Computed values

When the (010) facet of Y<sub>2</sub>GeAs (space group Cmcm, #63) (film 11.1 angstroms in thickness) is calculated with r2SCAN, the work function is 3.85 eV.